{"formula": "isolated neutral Mn–Sb atom pair", "case": "lowest potential curve found, separated-atom asymptote set to zero", "xc": "scalar-relativistic Hartree-Fock", "remark": "not checked against measurements", "V(r = 0.7 Å) [eV]": 635.9, "V(r = 0.8 Å) [eV]": 397.8, "V(r = 0.9 Å) [eV]": 260.5, "V(r = 1 Å) [eV]": 174.0, "V(r = 1.1 Å) [eV]": 117.1, "V(r = 1.2 Å) [eV]": 78.25}
{"formula": "an isolated pair of neutral Tc and Hg atoms", "case": "lowest electronic state found, relative to the separate atoms", "xc": "scalar-relativistic PBE0", "remark": "not checked against measurements", "V(r = 2.6 Å) [eV]": -0.233}
{"formula": "isolated neutral Ar–La atom pair", "case": "lowest potential curve found, separated-atom asymptote set to zero", "xc": "scalar-relativistic ωB97M-V", "remark": "not checked against measurements", "V(r = 2 Å) [eV]": 5.525, "V(r = 2.2 Å) [eV]": 2.737, "V(r = 2.4 Å) [eV]": 1.294, "V(r = 2.6 Å) [eV]": 0.589, "V(r = 2.8 Å) [eV]": 0.276, "V(r = 3 Å) [eV]": 0.144}
{"formula": "homonuclear pair of neutral titanium atoms in isolation", "case": "lowest potential curve found, separated-atom asymptote set to zero", "xc": "scalar-relativistic LDA", "remark": "not checked against measurements", "V(r = 1.8 Å) [eV]": -4.403}